Calculated properties

| compound | symmetry | case | method | EA [eV] |
|---|---|---|---|---|
| orthorhombic SnBa₂S₄ | Ama2 | (100) surface, top layer half a plane of Ba, then S, from the bulk band edges | r2SCAN+rVV10 | 1.99 |
| triclinic OsLa₆I₁₀ | P-1 | (001) surface, top layer I, then I and I, from the bulk band edges | HSE | 3.57 |
| pyrite-type GeN₂ | - | (100) surface, top layer N, then Ge, from the bulk band edges | r²SCAN | 2.67 |
| triclinic Sr₆MnInB₆O₁₈ | P-1 | (1-12) surface, top layer O, then O, 2 O, B and Sr, from the bulk band edges | HSE | 3.28 |
| monoclinic Nb₂Mg₂O₇ | C2/m | (010) surface, top layer MgO₂, then Nb₂O₃, from the bulk band edges | r²SCAN | 3.51 |
| monoclinic CsWCl₆ (cesium hexachlorotungstate(V)) | C2/c | (10-1) surface, top layer Cl, then Cl and Cl, from the bulk band edges | r2SCAN+U+rVV10 | 5.43 |
| monoclinic Mn(SO₄)₂ (manganese(IV) sulfate) | C2/m | (100) surface, top layer O, then S, O and 2 O, from the bulk band edges | r2SCAN+U+rVV10 | 7.70 |
| cubic perovskite KMnF3 | Pm-3m | (100) surface, ending in MnF2 over KF, from the bulk band edges | HSE | 0.65 |
| melilite-type Be₂Y₂GeO₇ | - | (201) surface, top layer half a plane of O, then half a plane of O and O, from the bulk band edges | r²SCAN | 1.56 |
| Na3NiH5 | Cmcm | (100) surface, ending in NaH over NaNiH3, from the bulk band edges | HSE | 0.76 |
| scheelite-type CaMoO4 | I41/a | (101) surface, ending in O over O, Mo and O, from the bulk band edges | r²SCAN | 5.53 |
| monoclinic NaSbS2 | C2/c | (110) surface, ending in Na over S, from the bulk band edges | HSE | 2.82 |